With HSE06 (partly with r2SCAN force constants) + T-matrix and Boltzmann transport, we obtain for C_Be in wurtzite beryllium monoxide (P6₃mc) (1×10²⁰ cm⁻³ of defects in the +2 charge state, neglecting phonon-carrier scattering) (remark: the same calculation in r2SCAN missed its lab check on dopants that give free carriers; the defect's scattering is probably a little low) an avg. phonon-defect relaxation rate 1/τ_def (f = 3 THz) of 0.21 ns⁻¹, an avg. phonon-defect relaxation rate 1/τ_def (f = 4 THz) of 0.79 ns⁻¹, an avg. phonon-defect relaxation rate 1/τ_def (f = 6 THz) of 6.4 ns⁻¹, an avg. phonon-defect relaxation rate 1/τ_def (f = 8 THz) of 37 ns⁻¹, an avg. phonon-defect relaxation rate 1/τ_def (f = 12 THz) of 170 ns⁻¹ and an avg. phonon-defect relaxation rate 1/τ_def (f = 16 THz) of 210 ns⁻¹. With PBEsol (partly with r2SCAN force constants) + T-matrix and Boltzmann transport, we obtain for Ni_Si in β-carborundum (1×10²⁰ cm⁻³ of defects in the +2 charge state, neglecting phonon-carrier scattering) (remark: the same calculation in r2SCAN missed its lab check on dopants that give free carriers; the defect's scattering is probably a little low; from a small supercell, whose images affect the defect strongly) an avg. phonon-defect relaxation rate 1/τ_def (f = 2 THz) of 0.32 ns⁻¹, an avg. phonon-defect relaxation rate 1/τ_def (f = 3 THz) of 1.9 ns⁻¹, an avg. phonon-defect relaxation rate 1/τ_def (f = 4 THz) of 8.3 ns⁻¹, an avg. phonon-defect relaxation rate 1/τ_def (f = 6 THz) of 260 ns⁻¹, an avg. phonon-defect relaxation rate 1/τ_def (f = 8 THz) of 100 ns⁻¹ and an avg. phonon-defect relaxation rate 1/τ_def (f = 12 THz) of 110 ns⁻¹. With HSE06 (partly with r2SCAN force constants) + T-matrix and Boltzmann transport, we obtain for P_Ga in beta-gallium sesquioxide (tetrahedrally coordinated Ga site, charge state +2, free-carrier scattering neglected, defect concentration 1 × 10²⁰ cm⁻³) (remark: the same calculation in r2SCAN missed its lab check on dopants that give free carriers; the defect's scattering is probably a little low) an avg. phonon-defect relaxation rate 1/τ_def (f = 1.5 THz) of 4.2 ns⁻¹, an avg. phonon-defect relaxation rate 1/τ_def (f = 2 THz) of 19 ns⁻¹, an avg. phonon-defect relaxation rate 1/τ_def (f = 3 THz) of 83 ns⁻¹, an avg. phonon-defect relaxation rate 1/τ_def (f = 4 THz) of 99 ns⁻¹ and an avg. phonon-defect relaxation rate 1/τ_def (f = 6 THz) of 98 ns⁻¹. With HSE06 (partly with r2SCAN force constants) + T-matrix and Boltzmann transport, we obtain for Mo_B in cubic boron monoarsenide (F4̄3m) (1×10²⁰ cm⁻³ of defects in the -1 charge state, neglecting phonon-carrier scattering) (remark: the same calculation in r2SCAN missed its lab check on dopants that give free carriers; from a small supercell, whose images affect the defect strongly) an avg. phonon-defect relaxation rate 1/τ_def (f = 1.5 THz) of 0.84 ns⁻¹, an avg. phonon-defect relaxation rate 1/τ_def (f = 2 THz) of 3.9 ns⁻¹, an avg. phonon-defect relaxation rate 1/τ_def (f = 3 THz) of 250 ns⁻¹, an avg. phonon-defect relaxation rate 1/τ_def (f = 4 THz) of 96 ns⁻¹, an avg. phonon-defect relaxation rate 1/τ_def (f = 6 THz) of 86 ns⁻¹ and an avg. phonon-defect relaxation rate 1/τ_def (f = 8 THz) of 43 ns⁻¹. With HSE06 (partly with r2SCAN force constants) + T-matrix and Boltzmann transport, we obtain for N_O in corundum (aluminum(III) oxide) (defect charge +5, off-center N resembling an interstitial next to a vacancy, scattering by free carriers excluded, 1e20 defects per cm³) (remark: the same calculation in r2SCAN missed its lab check on dopants that give free carriers; the defect's scattering is probably a little low) an avg. phonon-defect relaxation rate 1/τ_def (f = 2 THz) of 3.7 ns⁻¹, an avg. phonon-defect relaxation rate 1/τ_def (f = 3 THz) of 20 ns⁻¹, an avg. phonon-defect relaxation rate 1/τ_def (f = 4 THz) of 84 ns⁻¹, an avg. phonon-defect relaxation rate 1/τ_def (f = 6 THz) of 390 ns⁻¹, an avg. phonon-defect relaxation rate 1/τ_def (f = 8 THz) of 350 ns⁻¹ and an avg. phonon-defect relaxation rate 1/τ_def (f = 12 THz) of 340 ns⁻¹. With HSE06 (partly with r2SCAN force constants) + T-matrix and Boltzmann transport, we obtain for Sn_Zn in ZnO (zinc monoxide) (1×10²⁰ cm⁻³ of defects in the +2 charge state, neglecting phonon-carrier scattering) (remark: the same calculation in r2SCAN missed its lab check on dopants that give free carriers; the defect's scattering is probably a little low; the change in the bonds probably reaches beyond the atoms calculated) an avg. phonon-defect relaxation rate 1/τ_def (f = 1.5 THz) of 2.7 ns⁻¹, an avg. phonon-defect relaxation rate 1/τ_def (f = 2 THz) of 13 ns⁻¹, an avg. phonon-defect relaxation rate 1/τ_def (f = 3 THz) of 51 ns⁻¹ and an avg. phonon-defect relaxation rate 1/τ_def (f = 4 THz) of 47 ns⁻¹. With r2SCAN + T-matrix and Boltzmann transport, we obtain for P_Si in beta-trisilicon tetranitride (1×10²⁰ cm⁻³ of defects in the +1 charge state, neglecting phonon-carrier scattering) (remark: this method missed its lab check on dopants that give free carriers; the defect's scattering is probably a little low; this method makes the pure crystal's conductivity far too high) an avg. phonon-defect relaxation rate 1/τ_def (f = 2 THz) of 0.031 ns⁻¹, an avg. phonon-defect relaxation rate 1/τ_def (f = 3 THz) of 0.36 ns⁻¹, an avg. phonon-defect relaxation rate 1/τ_def (f = 4 THz) of 0.59 ns⁻¹, an avg. phonon-defect relaxation rate 1/τ_def (f = 6 THz) of 3.2 ns⁻¹, an avg. phonon-defect relaxation rate 1/τ_def (f = 8 THz) of 11 ns⁻¹ and an avg. phonon-defect relaxation rate 1/τ_def (f = 12 THz) of 23 ns⁻¹. Calculations on Na_Zn in ZnInGaO₄ (IGZO) (R3m) (modeled as ordered, q = -1 defects at 1E20/cm³, no phonon scattering by electrons or holes) with PBEsol (partly with r2SCAN force constants) + T-matrix and Boltzmann transport (remark: the same calculation in r2SCAN missed its lab check on dopants that give free carriers; the defect's scattering is probably a little low; the change in the bonds probably reaches beyond the atoms calculated; the real, disordered material conducts heat much less well) yield an avg. phonon-defect relaxation rate 1/τ_def (f = 0.5 THz) of 0.017 ns⁻¹, an avg. phonon-defect relaxation rate 1/τ_def (f = 1 THz) of 0.23 ns⁻¹, an avg. phonon-defect relaxation rate 1/τ_def (f = 1.5 THz) of 1.3 ns⁻¹, an avg. phonon-defect relaxation rate 1/τ_def (f = 2 THz) of 2.8 ns⁻¹, an avg. phonon-defect relaxation rate 1/τ_def (f = 3 THz) of 16 ns⁻¹ and an avg. phonon-defect relaxation rate 1/τ_def (f = 4 THz) of 20 ns⁻¹. Calculations on Liᵢ in AlN (aluminium nitride) (1×10²⁰ cm⁻³ of defects in the +1 charge state, neglecting phonon-carrier scattering) with PBEsol (partly with r2SCAN force constants) + T-matrix and Boltzmann transport (remark: the same calculation in r2SCAN missed its lab check on dopants that give free carriers; the defect's scattering is probably a little low) yield an avg. phonon-defect relaxation rate 1/τ_def (f = 2 THz) of 0.13 ns⁻¹, an avg. phonon-defect relaxation rate 1/τ_def (f = 3 THz) of 0.71 ns⁻¹, an avg. phonon-defect relaxation rate 1/τ_def (f = 4 THz) of 2.4 ns⁻¹, an avg. phonon-defect relaxation rate 1/τ_def (f = 6 THz) of 19 ns⁻¹, an avg. phonon-defect relaxation rate 1/τ_def (f = 8 THz) of 81 ns⁻¹ and an avg. phonon-defect relaxation rate 1/τ_def (f = 12 THz) of 80 ns⁻¹. With PBEsol (partly with r2SCAN force constants) + T-matrix and Boltzmann transport, we obtain for Znᵢ in Ge (germanium) (charge state 0, 1×10²⁰ defects per cm³) (remark: the same calculation in r2SCAN missed its lab check; from a small supercell, whose images affect the defect strongly; the host's gap nearly or wholly closes in this functional; sensitive to a small gap between the defect's levels) an avg. phonon-defect relaxation rate 1/τ_def (f = 0.5 THz) of 0.072 ns⁻¹, an avg. phonon-defect relaxation rate 1/τ_def (f = 1 THz) of 2.0 ns⁻¹, an avg. phonon-defect relaxation rate 1/τ_def (f = 1.5 THz) of 110 ns⁻¹, an avg. phonon-defect relaxation rate 1/τ_def (f = 2 THz) of 57 ns⁻¹, an avg. phonon-defect relaxation rate 1/τ_def (f = 3 THz) of 41 ns⁻¹ and an avg. phonon-defect relaxation rate 1/τ_def (f = 4 THz) of 29 ns⁻¹. Calculations on Niᵢ in c-boron nitride (charge state 0, 1×10²⁰ defects per cm³) with r2SCAN + T-matrix and Boltzmann transport (remark: this method missed its lab check; rough, as a distortion around the defect is nearly unstable) yield an avg. phonon-defect relaxation rate 1/τ_def (f = 3 THz) of 650 ns⁻¹, an avg. phonon-defect relaxation rate 1/τ_def (f = 4 THz) of 98 ns⁻¹, an avg. phonon-defect relaxation rate 1/τ_def (f = 6 THz) of 310 ns⁻¹, an avg. phonon-defect relaxation rate 1/τ_def (f = 8 THz) of 78 ns⁻¹, an avg. phonon-defect relaxation rate 1/τ_def (f = 12 THz) of 200 ns⁻¹ and an avg. phonon-defect relaxation rate 1/τ_def (f = 16 THz) of 200 ns⁻¹. Calculations on vanadium replacing Hf in monoclinic hafnium(IV) oxide (P2₁/c) (1×10²⁰ cm⁻³ of defects in the +1 charge state, neglecting phonon-carrier scattering) with HSE06 (partly with r2SCAN force constants) + T-matrix and Boltzmann transport (remark: the same calculation in r2SCAN missed its lab check on dopants that give free carriers; the defect's scattering is probably a little low; the host's anharmonic force constants fit less well than usual) yield an avg. phonon-defect relaxation rate 1/τ_def (f = 1.5 THz) of 14 ns⁻¹, an avg. phonon-defect relaxation rate 1/τ_def (f = 2 THz) of 58 ns⁻¹, an avg. phonon-defect relaxation rate 1/τ_def (f = 3 THz) of 80 ns⁻¹, an avg. phonon-defect relaxation rate 1/τ_def (f = 4 THz) of 75 ns⁻¹, an avg. phonon-defect relaxation rate 1/τ_def (f = 6 THz) of 95 ns⁻¹ and an avg. phonon-defect relaxation rate 1/τ_def (f = 8 THz) of 140 ns⁻¹. Calculations on a vacancy on As's site in zinc-blende GaAs (F-43m) (charge +1, no free-carrier scattering, 1e20 defects/cm³) with r2SCAN + T-matrix and Boltzmann transport (remark: this method missed its lab check on dopants that give free carriers; the defect's scattering is probably a little low; a lower structure may have been missed; this charge state may not be the stable one) yield an avg. phonon-defect relaxation rate 1/τ_def (f = 0.5 THz) of 0.18 ns⁻¹, an avg. phonon-defect relaxation rate 1/τ_def (f = 1 THz) of 4.4 ns⁻¹, an avg. phonon-defect relaxation rate 1/τ_def (f = 1.5 THz) of 99 ns⁻¹, an avg. phonon-defect relaxation rate 1/τ_def (f = 2 THz) of 83 ns⁻¹, an avg. phonon-defect relaxation rate 1/τ_def (f = 3 THz) of 88 ns⁻¹ and an avg. phonon-defect relaxation rate 1/τ_def (f = 4 THz) of 89 ns⁻¹. With PBEsol (partly with r2SCAN force constants) + T-matrix and Boltzmann transport, we obtain for Zr_Mg in MgO (magnesium monoxide) (1×10²⁰ cm⁻³ of defects in the +2 charge state, neglecting phonon-carrier scattering) (remark: the same calculation in r2SCAN missed its lab check on dopants that give free carriers; the defect's scattering is probably a little low) an avg. phonon-defect relaxation rate 1/τ_def (f = 2 THz) of 0.79 ns⁻¹, an avg. phonon-defect relaxation rate 1/τ_def (f = 3 THz) of 5.4 ns⁻¹, an avg. phonon-defect relaxation rate 1/τ_def (f = 4 THz) of 40 ns⁻¹, an avg. phonon-defect relaxation rate 1/τ_def (f = 6 THz) of 160 ns⁻¹, an avg. phonon-defect relaxation rate 1/τ_def (f = 8 THz) of 100 ns⁻¹ and an avg. phonon-defect relaxation rate 1/τ_def (f = 12 THz) of 200 ns⁻¹.